formula & symmetry & system & functional & remark & result \\
\hline
an isolated pair of neutral N and Pd atoms & - & lowest electronic state found & scalar-relativistic r2SCAN & - & energy of the next electron configuration found above the lowest (0.15 Å apart) 0.25 eV; energy of the next electron configuration found above the lowest (0.2 Å apart) 0.85 eV; energy of the next electron configuration found above the lowest (0.6 Å apart) 0.12 eV; energy of the next electron configuration found above the lowest (0.7 Å apart) 0.37 eV; energy of the next electron configuration found above the lowest (0.8 Å apart) 0.36 eV; energy of the next electron configuration found above the lowest (0.9 Å apart) 0.23 eV \\
wurtzite GaN & P63mc & Ge on N's site, net spin 0 μB at charge +5 and 1 μB at charge +4, in a metastable form at charge +4 & r2SCAN + one-dimensional multiphonon theory with HSE06 coupling & it has rearranged away from the named sites; the same atoms are lower as another defect; one charge is never the lowest (negative U); an unsure charge correction; from an extrapolated curve; other routes probably dominate; such values missed their lab check badly, and real capture can be far faster & direct multiphonon capture cross-section at 300 K (electron capture at charge +5) 4.7e-17 cm² \\
the reactant complex of the gas-phase reaction MoOCl4 + Si(OH)(OSiH3)3 → MoO(OH)Cl3 + SiCl(OSiH3)3 & - & singlet; second reactant: a molecular model of a lone silanol; surface modeled: silica & ωB97M-V//ωB97X-D3(BJ) & not checked against measurements & enthalpy at 298 K relative to the separated reactants -71.1 kJ/mol \\
gas-phase reaction Be(NMe2)2 → BeH(NMe2) + MeN=CH2 & - & - & PBE0-D3(BJ) & - & magnitude of the transition state's imaginary frequency 215 cm-1; C-H distance in the transition state (breaking bond) 2.068 Å; Be-N distance in the transition state (breaking bond) 1.781 Å; Be-H distance in the transition state (forming bond) 1.406 Å \\
AsGa & #216 & undissociated screw dislocation, Burgers vector 1/2⟨110⟩, line along ⟨110⟩, core structure: shuffle set, in the middle of a six-membered ring, dipole array with cores 20 Å apart & r2SCAN & not checked against measurements & core energy (core radius b) 0.451 eV/Å; line energy (core and elastic parts) 0.838 eV/Å; prelogarithmic elastic factor 0.358 eV/Å; excess volume per unit length 1.5 Å³/Å \\
C & #227 & rhodium on a lattice site & r2SCAN & - & distance from the Rh atom to its nearest neighbour, C (charge 0) 1.82 Å; displacement of the Rh atom from the lattice site (charge 0) 0.11 Å; distance from the Rh atom to its nearest neighbour, C (charge -1) 1.81 Å; displacement of the Rh atom from the lattice site (charge -1) 0.23 Å \\
amorphous SiO2 with 4.1 OH per nm² & - & reaction O-H* + Mo(cht)(CO)3 → O-Mo(CO)3(cht·H)* (Mo(cht)(CO)3 = tricarbonyl(cycloheptatriene)molybdenum) at a full inhibitor layer of (dimethylamino)trimethylsilane (bound by SiMe3(NMe2) + H* → SiC3H9* + C2H7N; 2.8 per nm²), 1.45 nm² cell, gas at 10 Pa & transition-state theory on optB88-vdW//r2SCAN+rVV10 & not checked against measurements; an upper limit; from a constrained structure, not a true saddle; one patch of a glass that a learned potential made; the slab has a lower form; the true top may be higher; with estimated vibrations & Arrhenius activation energy of the reaction from the adsorbed state (250 °C) 2.25 eV; log10 of the rate constant of the reaction from the adsorbed state in s⁻¹ (250 °C) -9.0; log10 of the reaction probability per collision (250 °C) -20.0 \\
the reaction Ti(CH3)2Cp2* → Ti(cyclo[CCHCHCHCH])(CH3)2(Cp)* + H* on Si-terminated C54-TiSi2(111) & - & - & harmonic transition-state theory on rev-vdW-DF2 & this method missed its lab check on barriers & log10 of the forward rate constant in s⁻¹ (200 °C) 2.2; log10 of the forward rate constant in s⁻¹ (300 °C) 3.8; log10 of the forward rate constant in s⁻¹ (400 °C) 4.9; log10 of the backward rate constant in s⁻¹ (300 °C, per site at unit coverages) 1.1; log10 of the reaction probability per collision from the gas (300 °C) -8.1 \\
low-density a-InGaZnO$_4$ model with ρ = 5.53 g·cm⁻³ & - & O atom (bonded to 1 In, 1 Ga and 1 Zn; 2.78 Å from the defect) at an O vacancy holding two H (charge 0; as two H on metals; the missing O was bonded to 1 In and 2 Ga; nearest metals Ga at 1.6 Å, In at 2.2 Å, Ga at 2.5 Å, Zn at 2.9 Å and Ga at 3.6 Å) & LAK on r2SCAN geometries & such values missed their lab check; a learned potential made the glass & quadrupole coupling C_Q of ¹⁷O 4.84 MHz \\
wurtzite AlN alloyed with Zn and Zr at 12.5% and 12.5% of the cation sites, respectively & - & cell and ions relaxed to zero stress, one Al$_{36}$Zn$_6$Zr$_6$N$_{48}$ SQS cell, single ferroelectric domain & r2SCAN+rVV10 & not checked against measurements & piezoelectric constant e33 2.17 C/m²; piezoelectric constant e31 -0.76 C/m²; piezoelectric constant e15 -0.30 C/m²; piezoelectric constant e31,f of a clamped film -1.71 C/m² \\
surface reaction SiI$_3$N(C(CH$_3$)(NCH$_3$))(CH$_3$)(ads) → Me-amd(ads) + SiI$_3$(ads) on RuSi(110) (CsCl structure type, Ru/Si termination) & - & Me-amd: N,N'-dimethylacetamidinate & RPBE//rev-vdW-DF2 & not checked against measurements; a lower, chelated state may have been missed & reaction energy (each species adsorbed separately) -2.01 eV \\
zinc-blende GaP & F-43m & N on P's site, charge 0, Td symmetry, local vibrational mode: the only one, 3-fold degenerate & HSE06 at r2SCAN's lattice & - & harmonic wavenumber (64-site cell, one k-point) 494 cm-1 \\
LaMgSi$_2$ & #141 & r2SCAN lattice parameters and atomic positions & LAK & - & product ρλ of resistivity and mean free path (constant mean free path, along a) 27.2 ×10⁻¹⁶ Ω m²; product ρλ of resistivity and mean free path (constant mean free path, along c) 58.1 ×10⁻¹⁶ Ω m²; product ρλ of resistivity and mean free path (constant mean free path, from the conductivity's mean over directions) 33.0 ×10⁻¹⁶ Ω m² \\
unsupported (001) nanosheet comprising 6 cationic layers of orthorhombic Pca21-Hf$_{0.5}$Zr$_{0.5}$O$_2$ & - & polar axis along c, alternating Hf/Zr layers, uptake of 4 H$_2$O per 26 Å² on each face, face polarity labels taken from the as-cut slab & one-shot HSE06 on r2SCAN+rVV10 orbitals and geometries & not checked against measurements & energy of the crystal that it was cut from relative to the bulk monoclinic (P21/c) phase 66.7 meV per cation \\
bare monoclinic HfO2(001) & - & etch step SF4(g) → F (on 1 Hf) + F (on 2 Hf) + SF2 (on 1 O) (SF4 breaking its S-F bond), 1.06 nm² cell & ωB97M-V//r2SCAN+rVV10 & not checked against measurements; the surface is metastable, as it has a lower form & reaction energy (from the separated reactants to the product) -5.06 eV \\
5-coordinate surface site on α-AlF$_3$(01$\bar{1}$2) & - & reaction Al* + 3 F* + TMEDA(g) → Al vacancy + AlF3(TMEDA)(g) (TMEDA = tetramethylethylenediamine) at a top Al atom (originally bonded to 5 F), surface unit cell of 1.92 nm² & r2SCAN+rVV10 & not checked against measurements & overall reaction energy per atom removed 3.39 eV \\
Sb filling a single Rh vacancy 3.3 Å beneath the MnP-type RhSi(011) surface with Si termination & - & indexed with b < a < c & rev-vdW-DF2 & a whole plane shifted sideways, so it may depend on the slab's size; metastable, as a structure with a displaced host atom lies lower & height of Sb above the clean surface's top atoms -3.13 Å; displacement of Sb from the lattice site 0.23 Å; distance from Sb to the nearest Si 2.69 Å; distance from Sb to the nearest Rh 2.74 Å; Bader charge of Sb 0.28 e; largest displacement of a host atom 0.60 Å \\
zinc-blende AlP & F-43m & interstitial Si & DD-RSH-CAM & a lower state may be missing; the guest may have taken a host atom's site; this method missed its lab check & highest stable charge 4 e \\
NH$_2$- and NH-covered beta-phase Si$_3$N$_4$(0001) (6.0 and 6.0 per nm², respectively) & - & Si atom (in Cl2Si; bonded to 2 Cl, and to N and Si of the surface) of reacted SiCl2 (turned into Cl2H2NSi (with NH2 from the slab, on Si)), surface coverage 0.67 nm⁻² & r2SCAN ΔSCF on r2SCAN+rVV10 geometries & its lab check passed, but had no case like this; other products may be lower & core-level Si 2p3/2 binding energy (from the vacuum level of the adsorbate-free surface, calibrated to one measured line) 105.83 eV; core-level Si 2p3/2 binding-energy shift (relative to the substrate's own line) 1.16 eV; initial-state part of the Si 2p3/2 shift (relative to the substrate's own line) 1.23 eV; final-state (screening) part of the Si 2p3/2 shift (relative to the substrate's own line) -0.07 eV \\
CH$_3$O-covered Si-terminated HfSi(210) surface (cell axes b < c < a) & - & 1.07 nm² surface supercell & RPBE//rev-vdW-DF2 & not checked against measurements & mean formation energy per adsorbate (0.9 per nm², against CH4(g), H2O(g) and H2(g)) 0.15 eV; mean formation energy per adsorbate (1.9 per nm², against CH4(g), H2O(g) and H2(g)) 0.14 eV; mean formation energy per adsorbate (3.7 per nm², against CH4(g), H2O(g) and H2(g)) 0.20 eV; mean formation energy per adsorbate (5.6 per nm², against CH4(g), H2O(g) and H2(g)) 0.50 eV; mean formation energy per adsorbate (7.5 per nm², against CH4(g), H2O(g) and H2(g)) 0.70 eV \\
Cl-doped Σ3 (111)[1$\bar{1}$0] symmetric tilt grain boundary of fcc Cu & - & ground-state solute position, one solute per 0.66 nm² of boundary & r2SCAN & - & shortest Cl-Cu distance from the solute 2.58 Å; Bader charge of the Cl solute -0.60 e; Voronoi volume of the Cl solute 12.6 Å³ \\
gaseous SiMe2Cl⁻ & - & singlet, anion of: chlorodimethylsilicon & ωB97X-D3(BJ) & - & zero-point energy 2.006 eV \\
S substituting for Si at the coincidence interface of B20 CoSi(001) with Ta-terminated WC-type TaN(0001) & - & substitutional solute on the Si sublattice at 1.0 Å from the interfacial plane, 1.54 nm² per solute, 8:21 supercell matching, rotation 0°, in-plane strain in TaN of -0.5% and -1.5% & r2SCAN & not checked against measurements; an idealized interface, with no sites tried inside the TaN; the host has moments that may be an artifact; the interface was relaxed in a higher electronic state & segregation energy from a substitutional site in bulk CoSi (negative if bound) -0.98 eV \\
HF$_2$⁻-mediated Si–N bond breaking in the Si(NH$_2$)$_3$-N(SiH$_3$)$_2$ cluster model of silicon nitride in water & - & with 3 extra explicit water molecules and 1 M etchant, via an associative route & r2SCAN-D4/SMD//B3LYP-D4 & this method missed its lab check & Gibbs energy of the reactant complex relative to the separated reactants (25 °C) 13.3 kJ/mol; Gibbs energy of the first transition state relative to the separated reactants (Si-F forms, 25 °C) 30.1 kJ/mol; Gibbs energy of the intermediate relative to the separated reactants (adduct, 25 °C) -16.1 kJ/mol; Gibbs energy of the second transition state relative to the separated reactants (Si-N breaks and H transfer, 25 °C) 61.4 kJ/mol; Gibbs energy of the product complex relative to the separated reactants (25 °C) -38.4 kJ/mol \\
Ru & #194 & pair of hydrogen interstitials, pair at 4.70 Å in a cell of 96 lattice sites, no bridging host atoms, 6 Ru in the first shell of each H & RPBE on rescaled r2SCAN geometries & not checked against measurements & binding energy (positive if they attract) -0.004 eV \\
GaN (P63mc) at a doping level of 1.2×10²¹ cm⁻³ (2.78% substitution of Ga by Si) & - & periodic dopants in charge state q = 0, undoped lattice parameters from r2SCAN, w/o SOC & TASK on r2SCAN geometries & not checked against measurements & Fermi level above the conduction band edge 1.313 eV \\
amorphous Ga-Zn oxide (Ga:Zn = 1:5) & - & Zn atom (bonded to 3 O; to 4 O without the defect; 2.79 Å from the defect) at an O vacancy holding two H (charge 0; as two H on metals; the missing O was bonded to 4 Zn; nearest metals Zn at 1.7 Å, Zn at 1.8 Å, Zn at 2.8 Å, Zn at 2.9 Å and Zn at 3.7 Å) & LAK on r2SCAN geometries & such values missed their lab check; a learned potential made the glass & quadrupole coupling C_Q of ⁶⁷Zn 57.4 MHz \\
the gas-phase reaction Al(N(CH3)2)(C2H5)2 → Al(C2H5)2 + N(CH3)2 & - & - & PBE0-D3(BJ) & not checked against measurements & reaction enthalpy at 298 K 371.6 kJ/mol; reaction entropy at 298 K and 1 bar 190 J/(mol K) \\
gas-phase electron-impact dissociative ionization BH$_2$I + e⁻ → I⁺ + BH$_2$ + 2e⁻ & - & - & r2SCAN-D4//ωB97X-D3(BJ) & not checked against measurements & thermochemical threshold energy at 0 K 14.02 eV \\
the gas-phase dissociative electron attachment e⁻ + CoCl(CO) → Co(CO)⁻ + Cl & - & - & PBE0-D3(BJ)//ωB97X-D3(BJ) & not checked against measurements & thermochemical threshold energy at 0 K 3.93 eV \\
gaseous Li(OH) & - & name: hydroxolithium & ωB97M-V//ωB97X-D3(BJ) & more diffuse functions might bind the anion more & change in the anion's energy on relaxing from the neutral's geometry -0.02 eV \\
In-Ga-Zn oxide (amorphous, 5:1:6 metal atomic ratio) & - & metal with a share of the trapped electrons at an O vacancy holding one H (charge -1; with two electrons trapped on metals) & r2SCAN & such values missed their lab check, which had only other elements; a learned potential made the glass; most sites may ionize in a larger cell; some sites aren't minima in HSE06; some sites include a lasting rearrangement of the glass; most sites are probably less stable than at charge +1 & size of the quadrupole coupling C_Q of ¹¹⁵In (mean over 14 sites where that is In) 249 MHz; size of the quadrupole coupling C_Q of ¹¹⁵In (lowest of 14 sites where that is In) 88 MHz; size of the quadrupole coupling C_Q of ¹¹⁵In (highest of 14 sites where that is In) 372 MHz; scatter (1σ) of the size of the quadrupole coupling C_Q of ¹¹⁵In (over 14 sites where that is In) 83 MHz; size of the quadrupole coupling C_Q of ¹¹⁵In (mean over the 4 sites where it's bonded to 3 O) 300 MHz; size of the quadrupole coupling C_Q of ¹¹⁵In (mean over the 4 sites where it's bonded to 3 O and 1 H) 297 MHz \\